Relaxed structures from a DFT study of these cases:
- an O vacancy with added H near the interface of amorphous ZrO2 on amorphous Al2O3
- an O vacancy near the interface of amorphous ZrO2 on amorphous Al2O3

They can include metastable forms and reference structures, such as a clean host or a free molecule. Learned potentials proposed many of the starting structures, and made any amorphous part.

A periodic cell (Al52HO157Zr40, charge +1), relaxed in r2SCAN:
250
Lattice="11 0 0 0 11 0 0 0 23.5601" pbc="T T T"
O 0.681 4.494 0.15
Al 3.236 7.135 0.084
Zr 10.99 6.536 0.199
Zr 4.593 2.237 0.419
Zr 1.075 9.456 0.391
O 9.584 3.081 0.529
O 3.693 5.409 0.542
O 7.06 7.241 0.494
O 2.279 0.137 0.576
Zr 8.103 1.777 0.834
Zr 4.455 9.973 1.037
O 10.068 8.276 1.079
Zr 8.01 8.901 1.086
O 1.651 7.542 1.261
O 4.352 7.773 1.4
O 8.588 10.923 1.406
O 7.413 4.971 1.593
O 0.831 1.928 1.667
O 6.288 9.823 1.757
Zr 5.325 5.78 1.868
O 4.33 1.058 1.983
O 4.976 3.661 1.991
O 10.191 5.843 2.119
Zr 10.984 3.783 2.174
O 0.748 9.796 2.404
O 6.944 1.606 2.591
O 3.318 9.863 2.711
Zr 2.071 0.587 2.77
O 1.605 4.313 3.067
Zr 10.626 8.049 3.081
O 8.473 8.939 3.132
Zr 2.96 7.925 3.258
Zr 8.266 5.332 3.403
O 3.926 6.139 3.367
O 6.634 6.699 3.367
Zr 7.401 10.778 3.474
Zr 5.174 2.385 3.586
O 9.476 3.589 3.585
O 1.242 7.044 3.907
O 3.3 1.581 4.117
O 9.065 0.724 4.206
O 6.926 3.909 4.219
O 9.377 6.951 4.404
O 0.976 0.745 4.47
O 6.036 9.562 4.468
Zr 2.641 4.999 4.605
O 4.388 3.911 4.692
Zr 7.442 7.939 4.88
Zr 8.351 2.494 5.034
O 10.903 8.958 4.977
O 6.484 1.422 5.142
O 3.419 8.388 5.166
Zr 10.409 10.833 5.529
O 1.798 3.4 5.642
O 7.51 5.968 5.7
O 8.466 9.66 5.652
Zr 2.346 1.418 5.977
Zr 5.806 4.759 5.98
Zr 10.882 7.146 6.084
O 1.584 5.923 6.173
Zr 4.763 9.453 6.161
O 4.155 0.428 6.31
O 10.045 1.965 6.286
O 10.18 5.167 6.299
O 4.149 5.918 6.447
O 7.699 3.449 6.723
O 6.492 8.31 6.671
O 1.316 10.865 6.777
O 4.855 3.263 7.189
Zr 0.735 4.125 7.218
Zr 5.776 1.431 7.427
Zr 8.482 5.24 7.544
O 1.093 8.091 7.465
O 7.801 0.807 7.633
Zr 7.818 9.694 7.58
O 9.944 10.459 7.586
Zr 2.872 6.913 7.682
O 9.368 7.325 7.65
O 1.601 2.334 7.927
O 5.832 10.372 7.936
O 6.421 5.314 7.973
O 3.754 8.759 7.983
Zr 9.565 1.614 8.26
O 10.013 3.734 8.437
Zr 0.775 9.883 8.455
O 1.546 5.453 8.555
O 4.024 1.034 8.925
Zr 5.099 4.232 9.024
O 6.206 2.443 9.21
O 4.098 6.074 9.425
O 0.034 0.754 9.53
O 8.425 9.297 9.493
O 8.613 5.59 9.577
Zr 4.339 10.067 9.551
Zr 2.274 1.791 9.798
O 3.228 3.655 9.814
O 2.22 10.44 9.842
Zr 9.499 7.454 9.905
O 8.948 2.171 10.136
O 0.08 8.736 10.055
O 5.813 8.517 10.159
O 2.304 7.429 10.296
Zr 2.127 5.354 10.502
Zr 9.623 4.057 10.618
O 0.827 3.726 10.661
O 5.868 10.973 10.702
Zr 5.644 1.917 11.099
O 5.621 4.075 11.063
O 10.691 6.084 11.095
Zr 4.51 7.283 11.075
Zr 7.322 9.632 11.18
Zr 10.219 0.851 11.465
O 3.74 1.598 11.502
O 3.709 9.13 11.481
O 8.49 7.854 11.592
Zr 1.589 8.967 11.563
O 1.311 1.453 11.781
O 8.259 0.345 11.956
O 8.278 4.48 12.15
O 3.274 5.937 12.212
O 6.201 6.585 12.206
O 10.185 2.727 12.286
Al 6.556 4.854 12.27
O 10.965 10.106 12.319
Al 0.889 3.191 12.387
Al 2.748 1.25 12.941
O 6.489 2.118 12.937
Al 10.804 6.306 12.87
O 1.171 7.476 13.039
Al 7.593 7.356 13.11
O 0.697 4.804 13.237
O 7.006 9.103 13.156
O 2.129 10.48 13.415
Al 8.151 1.368 13.516
O 2.228 2.921 13.569
O 9.14 6.34 13.694
Al 2.763 6.615 13.805
O 4.213 0.683 13.946
O 9.846 0.745 13.901
O 6.659 4.664 14.035
Al 8.441 4.573 14.125
Al 0.336 10.666 14.073
O 3.589 8.207 14.159
Al 5.651 1.557 14.417
Al 3.571 10.008 14.409
O 8.682 2.844 14.474
O 7.063 0.486 14.71
O 4.404 5.893 14.672
Al 6.937 9.718 14.8
Al 1.553 4.1 14.858
O 6.797 7.335 14.911
O 0.904 1.18 15.1
Al 10.252 2.122 15.118
Al 4.949 7.538 15.173
Al 5.439 4.654 15.284
O 1.981 5.852 15.273
O 5.258 9.523 15.411
O 10.879 9.629 15.438
O 5.239 2.885 15.515
O 10.872 3.83 15.527
O 8.272 9.186 15.817
O 8.446 5.225 15.968
O 3.056 10.669 16.036
Al 8.213 7.319 16.092
Al 2.252 1.344 16.206
O 2.431 3.181 16.185
O 9.986 7.086 16.404
O 9.666 1.211 16.527
Al 9.371 10.409 16.548
Al 10.257 5.202 16.609
Al 0.104 8.42 16.728
O 4.308 7.439 16.847
Al 2.294 6.274 17.014
Al 4.613 10.305 16.967
O 5.857 4.876 17.062
O 5.319 0.82 17.23
Al 5.521 2.498 17.276
O 7.274 2.85 17.503
Al 7.66 4.646 17.488
O 0.725 5.574 17.544
H 2.391 10.179 17.457
O 7.336 7.191 17.672
Al 8.509 1.637 17.753
O 10.363 9.681 17.844
O 8.031 10.952 17.817
O 2.502 1.478 17.931
Al 2.556 3.361 17.975
Al 5.6 7.66 18.018
O 9.597 4.387 18.113
O 3.207 5.176 18.079
O 5.54 9.411 18.211
O 2.694 9.961 18.37
O 4.402 3.147 18.576
Al 4.916 4.981 18.651
Al 1.937 8.403 18.877
Al 6.955 10.205 18.951
O 1.152 3.542 19.096
Al 0.131 5.052 19.203
O 7.583 5.091 19.225
O 9.1 2.061 19.33
O 5.314 6.601 19.362
Al 2.598 0.5 19.48
Al 7.963 6.92 19.464
Al 10.652 10.358 19.462
O 0.791 0.645 19.749
O 9.692 6.786 19.681
O 7.652 8.797 19.734
Al 8.8 3.839 19.777
O 0.594 8.943 19.912
O 1.107 6.276 20.131
O 3.026 7.907 20.142
O 6.671 0.429 20.257
Al 0.919 2.34 20.392
O 5.298 4.438 20.45
O 2.683 2.005 20.472
Al 3.93 3.208 20.586
O 3.725 10.61 20.642
O 9.39 10.78 20.584
Al 8.228 1.29 20.729
O 10.271 4.203 20.729
Al 10.918 7.507 20.662
Al 2.664 6.304 21.013
O 7.815 3.062 21.067
Al 5.669 6.068 21.205
O 7.233 6.912 21.196
O 2.93 4.519 21.338
Al 5.229 0.277 21.41
Al 7.203 8.648 21.445
Al 3.917 8.863 21.365
O 5.033 2.21 21.564
O 5.617 9.355 21.657
Al 6.342 3.445 21.856
O 4.275 6.947 21.934
O 0.391 2.392 22.109
O 10.98 8.033 22.343
Al 9.46 10.62 22.345
O 8.404 1.009 22.494
Al 10.299 3.837 22.567
O 6.311 5.049 22.619
O 1.895 6.341 22.648
O 8.348 9.278 22.613
O 9.366 5.476 22.933
O 3.059 8.924 23.012
Al 2.44 4.539 23.118
O 0.01 10.939 23.072
O 5.011 0.331 23.183
O 2.716 2.765 23.425
Al 1.223 1.517 23.494
O 6.538 2.671 23.5
Al 7.7 5.69 23.519

A periodic cell (Al52HO157Zr40, charge +3), relaxed in HSE06:
250
Lattice="11 0 0 0 11 0 0 0 23.5601" pbc="T T T"
O 0.734 4.418 0.163
Al 3.271 7.09 0.163
Zr 0.06 6.469 0.298
Zr 4.62 2.166 0.442
O 7.132 7.189 0.425
Zr 1.117 9.43 0.393
O 9.635 3.011 0.46
O 2.34 0.085 0.611
O 3.79 5.353 0.552
Zr 8.2 1.669 0.798
O 8.883 10.801 0.883
Zr 8.024 8.873 1.019
O 10.074 8.192 1.104
Zr 4.503 9.951 1.077
O 1.699 7.522 1.299
O 4.407 7.73 1.46
O 7.421 4.944 1.607
O 0.869 1.882 1.658
O 6.385 9.877 1.717
Zr 5.345 5.734 1.946
O 4.389 0.984 1.997
O 5.013 3.589 2.005
O 10.193 5.704 2.09
Zr 0.029 3.726 2.193
O 0.731 9.841 2.375
O 7.049 1.477 2.517
O 3.32 9.802 2.732
Zr 2.101 0.557 2.775
O 1.611 4.296 3.121
Zr 10.583 8.218 3.108
O 8.482 9.018 3.09
Zr 2.976 7.896 3.343
Zr 8.328 5.323 3.384
O 3.919 6.093 3.406
O 6.677 6.689 3.359
Zr 5.242 2.317 3.576
O 9.504 3.577 3.585
Zr 7.362 10.745 3.646
O 1.171 7.21 3.944
O 9.113 0.753 4.114
O 3.349 1.527 4.122
O 6.96 3.885 4.195
O 9.372 6.979 4.356
O 1.005 0.754 4.461
O 5.968 9.482 4.462
Zr 2.736 4.87 4.646
O 4.461 3.809 4.728
Zr 7.444 7.918 4.88
O 6.558 1.332 5.013
Zr 8.369 2.489 4.987
O 10.797 9.03 5.016
O 3.444 8.312 5.272
Zr 10.392 10.922 5.511
O 8.342 9.815 5.569
O 1.829 3.364 5.704
O 7.529 5.974 5.682
Zr 2.368 1.401 5.976
Zr 5.886 4.685 6.007
Zr 10.964 7.158 6.008
O 1.659 5.919 6.098
Zr 4.783 9.462 6.217
O 9.989 1.947 6.28
O 10.267 5.211 6.31
O 4.157 0.438 6.396
O 4.2 5.835 6.454
O 7.764 3.498 6.669
O 6.529 8.346 6.669
O 1.28 10.912 6.768
O 4.932 3.271 7.262
Zr 0.798 4.165 7.27
O 1.125 8.119 7.393
Zr 8.541 5.276 7.502
Zr 2.925 6.939 7.549
O 9.386 7.345 7.61
Zr 7.802 9.787 7.555
O 9.894 10.512 7.555
O 7.734 0.884 7.73
Zr 5.691 1.436 7.674
O 1.601 2.36 7.995
O 6.477 5.308 7.959
O 3.773 8.748 7.996
O 5.816 10.348 7.993
Zr 9.533 1.69 8.273
O 10.061 3.792 8.436
Zr 0.711 9.914 8.412
O 1.643 5.534 8.518
O 4.032 1.055 9.059
Zr 5.162 4.329 9.086
O 6.151 2.493 9.349
O 10.95 0.79 9.541
O 8.595 5.618 9.533
O 8.346 9.362 9.454
O 4.147 6.121 9.566
Zr 4.292 10.055 9.595
O 3.281 3.639 9.805
Zr 9.46 7.511 9.809
O 2.148 10.494 9.781
Zr 2.224 1.796 9.87
O 0.07 8.723 9.97
O 8.947 2.308 10.138
O 5.711 8.55 10.293
Zr 2.269 5.353 10.466
O 2.318 7.446 10.474
O 0.804 3.911 10.715
Zr 9.603 4.205 10.654
O 5.78 0.033 10.765
O 5.63 4.122 11.139
Zr 5.427 1.966 11.19
O 10.453 6.209 11.183
Zr 7.266 9.712 11.162
Zr 4.377 7.405 11.275
O 8.362 7.898 11.416
Zr 10.112 1.002 11.458
Zr 1.507 9.045 11.539
O 3.621 9.287 11.461
O 3.538 1.679 11.617
O 8.186 0.405 11.944
O 1.152 1.595 11.865
O 10.834 10.15 12.205
O 10.075 2.887 12.29
O 8.249 4.73 12.348
O 3.162 5.857 12.278
Al 0.776 3.37 12.43
Al 6.474 4.939 12.368
O 6.1 6.657 12.38
Al 10.652 6.466 12.937
Al 7.627 7.436 12.905
O 6.365 2.085 12.989
O 1.053 7.57 13.048
Al 2.519 1.391 13.144
O 7.056 9.095 13.18
O 2.029 10.441 13.277
O 0.405 4.916 13.36
Al 8.026 1.297 13.554
O 2.166 3.188 13.577
O 9.797 0.775 13.83
Al 2.553 6.648 13.785
O 3.577 8.151 13.834
O 9.008 6.842 13.899
Al 0.259 10.695 13.895
O 4.025 0.765 13.993
O 6.514 4.647 14.113
Al 8.268 4.401 14.181
Al 3.533 9.993 14.222
Al 5.515 1.517 14.47
O 8.604 2.741 14.523
O 6.964 0.465 14.767
O 1.04 1.296 14.78
O 4.227 5.925 14.82
Al 1.436 4.179 14.876
Al 6.918 9.671 14.863
Al 4.788 7.63 15.044
Al 10.258 2.098 15.055
O 5.146 9.587 15.111
Al 5.275 4.65 15.326
O 1.756 5.949 15.274
O 6.59 7.512 15.387
O 5.158 2.874 15.59
O 10.859 3.769 15.628
O 0.145 10.124 15.616
Al 8.464 7.318 15.745
O 8.463 9.196 15.665
O 8.497 5.13 15.857
O 2.912 10.203 15.863
Al 1.535 0.213 16.149
O 9.837 1.214 16.527
O 10.068 7.002 16.455
O 2.339 3.867 16.561
Al 10.223 5.155 16.617
Al 9.56 10.322 16.564
O 4.318 7.816 16.757
Al 4.438 10.098 16.897
O 5.838 5.097 16.995
Al 2.181 5.589 16.959
Al 5.463 2.394 17.303
Al 6.107 7.653 17.278
O 4.985 0.757 17.357
Al 7.603 4.798 17.427
O 7.233 2.884 17.49
O 7.742 6.986 17.54
O 2.127 1.062 17.591
O 6.005 9.391 17.619
Al 8.572 1.681 17.65
O 8.163 10.989 17.744
O 0.624 5.872 17.813
Al 2.463 2.758 17.975
Al 10.545 7.631 18.03
O 10.28 9.425 17.98
O 9.628 4.404 18.138
O 3.256 6.007 18.263
O 3.364 9.616 18.349
O 4.278 3.354 18.389
Al 4.893 5.262 18.542
Al 3.771 7.829 18.52
Al 7.034 10.18 18.774
O 5.433 7.029 18.881
O 1.106 3.33 19.068
Al 2.805 0.117 19.241
O 7.55 5.1 19.199
O 9.168 2.018 19.252
Al 0.134 4.799 19.32
Al 7.841 6.928 19.386
O 9.685 7.009 19.524
Al 10.73 10.18 19.548
O 7.656 8.783 19.636
Al 8.707 3.768 19.698
O 1.039 0.302 19.807
O 0.645 8.581 19.75
O 2.904 1.92 19.891
H 1.65 8.452 19.901
O 6.686 0.316 20.176
O 5.1 4.771 20.248
O 2.971 7.831 20.196
Al 1.125 2.034 20.335
Al 3.998 3.277 20.408
O 0.973 5.993 20.39
Al 8.281 1.182 20.601
O 9.507 10.718 20.649
O 10.108 4.17 20.735
O 3.712 10.54 20.733
O 7.646 2.922 20.818
Al 10.902 7.313 20.802
Al 2.643 6.174 21.058
O 7.176 6.913 21.102
Al 7.215 8.662 21.343
Al 5.26 0.184 21.376
O 2.909 4.381 21.352
Al 5.716 5.997 21.388
Al 3.924 8.804 21.444
O 5.02 2.301 21.505
O 5.628 9.307 21.654
O 4.308 6.9 21.949
O 0.568 2.347 21.999
Al 6.463 3.244 21.959
O 8.428 1.098 22.367
O 0.074 7.978 22.39
Al 10.387 3.784 22.53
O 8.358 9.211 22.527
Al 9.429 10.652 22.523
O 6.471 4.902 22.556
O 1.972 6.267 22.725
O 9.455 5.468 22.93
O 0.138 10.913 22.994
O 5.006 0.303 23.15
Al 2.499 4.46 23.149
O 3.102 8.869 23.075
Al 1.268 1.447 23.488
O 6.581 2.544 23.55
O 2.766 2.69 23.458
Al 7.795 5.624 23.555

A periodic cell (Al52HO157Zr40, charge +3), relaxed in HSE06:
250
Lattice="11 0 0 0 11 0 0 0 23.5601" pbc="T T T"
O 6.556 2.532 0.038
Al 7.794 5.619 0.03
O 0.716 4.439 0.173
Zr 0.052 6.495 0.243
Al 3.278 7.085 0.162
Zr 4.59 2.155 0.449
O 7.144 7.189 0.444
Zr 1.11 9.429 0.382
O 9.621 3.028 0.485
O 2.321 0.094 0.626
O 3.76 5.341 0.592
Zr 8.192 1.684 0.845
O 8.867 10.819 0.928
Zr 8.021 8.877 1.032
O 10.09 8.218 1.067
Zr 4.495 9.945 1.08
O 1.684 7.518 1.298
O 4.394 7.729 1.476
O 7.413 4.935 1.633
O 0.846 1.893 1.689
O 6.378 9.883 1.722
O 4.399 0.974 2.002
O 4.996 3.581 2.023
Zr 5.326 5.714 1.961
O 10.198 5.767 2.104
Zr 0.02 3.758 2.19
O 0.738 9.81 2.386
O 7.047 1.484 2.574
O 3.322 9.803 2.736
Zr 2.079 0.541 2.782
O 1.606 4.303 3.121
Zr 10.597 8.147 3.079
O 8.483 8.996 3.092
Zr 2.972 7.896 3.333
Zr 8.315 5.322 3.408
O 3.922 6.094 3.424
O 6.664 6.682 3.376
Zr 5.229 2.309 3.589
O 9.495 3.582 3.582
Zr 7.364 10.728 3.652
O 1.185 7.167 3.955
O 9.107 0.737 4.125
O 3.34 1.513 4.124
O 6.947 3.877 4.208
O 9.37 6.972 4.37
O 0.995 0.742 4.469
O 5.971 9.479 4.472
Zr 2.72 4.88 4.645
O 4.444 3.81 4.73
Zr 7.445 7.908 4.884
Zr 8.364 2.476 4.987
O 10.812 9.003 4.992
O 6.543 1.329 5.063
O 3.441 8.322 5.26
Zr 10.394 10.888 5.504
O 8.35 9.792 5.571
O 1.819 3.359 5.695
O 7.535 5.957 5.679
Zr 2.362 1.396 5.974
Zr 5.876 4.686 6
Zr 10.972 7.155 6.007
O 1.662 5.909 6.123
Zr 4.776 9.448 6.219
O 9.996 1.936 6.272
O 10.269 5.206 6.308
O 4.151 0.427 6.402
O 4.205 5.841 6.471
O 7.766 3.481 6.674
O 6.527 8.332 6.673
O 1.287 10.897 6.768
O 4.925 3.263 7.247
Zr 0.798 4.154 7.264
O 1.126 8.106 7.408
Zr 8.544 5.263 7.495
Zr 5.713 1.425 7.62
Zr 2.926 6.923 7.584
O 9.386 7.346 7.607
Zr 7.806 9.763 7.555
O 9.903 10.489 7.551
O 7.747 0.859 7.711
O 1.621 2.35 7.987
O 6.48 5.3 7.955
O 3.775 8.742 8.006
O 5.822 10.345 7.994
Zr 9.537 1.671 8.254
O 10.063 3.777 8.427
Zr 0.727 9.906 8.411
O 1.641 5.506 8.534
O 4.054 1.057 9.069
Zr 5.163 4.311 9.061
O 6.167 2.48 9.309
O 10.964 0.779 9.527
O 8.61 5.615 9.524
O 4.139 6.108 9.533
O 8.359 9.351 9.457
Zr 4.305 10.057 9.598
O 3.292 3.628 9.828
Zr 9.483 7.501 9.798
O 2.165 10.485 9.789
Zr 2.23 1.789 9.864
O 0.082 8.726 9.982
O 8.946 2.286 10.116
O 5.734 8.546 10.273
O 2.316 7.427 10.447
Zr 2.255 5.339 10.477
Zr 9.611 4.181 10.627
O 0.814 3.868 10.694
O 5.79 0.016 10.783
Zr 5.427 1.959 11.139
O 5.65 4.115 11.107
O 10.507 6.187 11.147
Zr 4.406 7.37 11.22
Zr 7.281 9.697 11.161
Zr 10.117 0.976 11.434
O 8.418 7.897 11.43
Zr 1.518 9.022 11.541
O 3.63 9.241 11.47
O 3.551 1.64 11.61
O 8.193 0.397 11.94
O 1.156 1.564 11.858
O 10.842 10.144 12.221
O 10.072 2.855 12.256
O 8.281 4.741 12.302
Al 6.506 4.912 12.343
O 3.198 5.879 12.277
O 6.126 6.635 12.331
Al 0.774 3.332 12.409
O 6.359 2.117 12.95
Al 10.681 6.433 12.906
Al 7.651 7.398 12.889
O 1.075 7.542 13.044
Al 2.539 1.379 13.121
O 7.044 9.048 13.171
O 0.399 4.874 13.328
O 2.027 10.452 13.313
Al 8.033 1.358 13.52
O 2.185 3.17 13.535
O 9.784 0.801 13.842
Al 2.589 6.637 13.799
O 9.021 6.762 13.903
O 3.558 8.172 13.932
Al 0.246 10.723 13.898
O 4.02 0.76 14.023
O 6.577 4.705 14.102
Al 8.347 4.521 14.171
Al 3.513 9.995 14.262
Al 5.523 1.538 14.431
O 8.607 2.821 14.482
O 6.971 0.482 14.709
O 1.02 1.349 14.796
O 4.267 5.933 14.842
Al 6.936 9.686 14.817
Al 1.443 4.12 14.86
Al 10.225 2.151 15.054
Al 4.79 7.628 15.098
O 5.167 9.631 15.155
Al 5.342 4.668 15.32
O 1.795 5.876 15.251
O 6.58 7.543 15.455
O 5.191 2.89 15.557
O 10.85 3.794 15.619
O 8.465 9.211 15.632
O 0.13 10.172 15.625
Al 8.496 7.323 15.836
O 8.537 5.223 15.887
O 2.89 10.214 15.932
Al 1.497 0.278 16.148
O 9.787 1.269 16.521
O 2.387 3.749 16.519
Al 9.491 10.418 16.508
O 10.12 7.086 16.609
Al 10.274 5.192 16.675
O 4.297 7.877 16.802
Al 2.217 5.469 16.932
Al 4.529 10.143 16.857
O 5.897 5.077 16.99
O 4.928 0.789 17.333
Al 5.454 2.411 17.279
Al 6.122 7.698 17.322
Al 7.662 4.737 17.437
O 7.211 2.888 17.478
H 2.566 9.499 17.533
O 7.771 7.103 17.588
O 7.998 0.057 17.651
O 2.084 1.028 17.651
Al 8.533 1.704 17.666
O 0.683 5.607 17.757
O 5.905 9.409 17.784
Al 2.455 2.735 18.001
O 10.1 9.656 17.981
O 9.544 4.37 18.119
O 3.322 5.912 18.2
Al 10.389 7.904 18.173
O 3.15 9.573 18.311
O 4.3 3.331 18.418
Al 4.978 5.208 18.554
Al 3.781 7.664 18.551
Al 7.055 10.203 18.824
O 5.471 6.982 18.868
O 1.089 3.294 19.084
O 7.505 5.094 19.196
Al 2.714 0.159 19.325
O 9.12 2.018 19.269
Al 0.149 4.798 19.312
Al 7.839 6.912 19.417
O 0.486 8.611 19.549
O 9.664 6.941 19.558
Al 10.69 10.216 19.584
Al 8.699 3.784 19.722
O 7.686 8.801 19.674
O 0.999 0.335 19.902
O 2.89 1.923 19.941
O 6.684 0.341 20.207
O 3.116 7.718 20.197
O 5.084 4.784 20.29
Al 1.097 2.07 20.391
Al 4.002 3.28 20.437
O 1.008 5.996 20.352
O 3.756 10.482 20.634
Al 8.267 1.21 20.651
O 10.122 4.165 20.733
Al 0.018 7.399 20.705
O 9.476 10.769 20.695
O 7.663 2.956 20.878
Al 2.646 6.154 21.057
O 7.154 6.912 21.12
Al 5.259 0.157 21.377
O 2.899 4.366 21.377
Al 5.709 5.991 21.448
Al 3.94 8.748 21.445
Al 7.225 8.655 21.372
O 5.02 2.309 21.532
O 5.633 9.303 21.672
O 0.537 2.366 22.045
Al 6.461 3.238 22.01
O 4.344 6.9 22.072
O 0.121 8.004 22.342
O 8.392 1.114 22.419
Al 10.364 3.797 22.544
O 6.464 4.894 22.606
O 8.355 9.226 22.555
Al 9.408 10.677 22.557
O 1.972 6.266 22.721
O 9.44 5.459 22.945
O 0.114 10.934 23.03
O 4.953 0.296 23.135
O 3.095 8.879 23.07
Al 2.481 4.462 23.171
Al 1.236 1.455 23.523
O 2.737 2.692 23.482
